amorphous In-Ga-Zn-O (In:Ga:Zn = 10:1:1), In atom (bonded to 6 O at 2.10 to 2.24 Å), non-defective cell, melt-quench realization 7 / HSE06 on r2SCAN geometries (remark: such values missed their lab check, which had only other elements; a learned potential made the glass) / quadrupole coupling constant C_Q of ¹¹⁵In 240 MHz
Au on Si's site with added H near the HfO2/SiO2/Si0.75Ge0.25(001) interface, with Si0.75Ge0.25 strained to Si, 3.0 Å into the Si0.75Ge0.25 from interface 1, its upper (001) face against SiO2 / TASK (remark: one site in one model; not checked against measurements) / Et − Ev (0/-1), Si0.75Ge0.25 0.42 eV
bare Ir(100) following sulfur adsorption, 10.2 × 10¹⁴ cm⁻² S added, reaction S(g) → S(surface), simulation cell with a 1.18 nm² cross-section parallel to the surface / r2SCAN+rVV10 (remark: this method missed its lab check) / mean differential reaction energy over the range from zero to this coverage -5.04 eV
CH3N(CH3)CH2C(CH3)O/NiAl(100) (Al-terminated) / rev-vdW-DF2 / d(C_ads–Al_surf), shortest 2.06 Å / d(O_ads–Al_surf), shortest 1.79 Å / d(N_ads–Al_surf), shortest 2.14 Å / C–C bond distance in the adsorbate 1.53 Å / C–O bond distance in the adsorbate 1.45 Å / d_max(C-N) within the adsorbate 1.51 Å